Cs2TiSe3 (space group Cmcm) by hybrid DFT (HSE06) -> volume 35.6 Å3/atom
NbSi5C4Ge2 (space group P3m1) by DFT-PBEsol -> volume 13.4 Å3/atom
rock-salt MgSe (space group Fm-3m), at p = 3 GPa by PET-OMAD-S (machine-learned potential) -> volume 19.4 Å3/atom
HgInAsSe (space group Cm) by DFT (r2SCAN) -> volume 29.0 Å3/atom
Sr3CuAg2As3 (space group R32) by PET-OMAD-S (machine-learned potential) -> volume 23.7 Å3/atom
Ba2SrAg (space group P4/mmm) by DFT-PBEsol -> volume 43.3 Å3/atom
Ti4WV3C4 (space group R3m) by DFT-PBEsol -> volume 11.9 Å3/atom
Al2PSb (space group P3m1), under uniaxial strain of -1.5% in the [11-20] direction by DFT (r2SCAN) -> volume 24.5 Å3/atom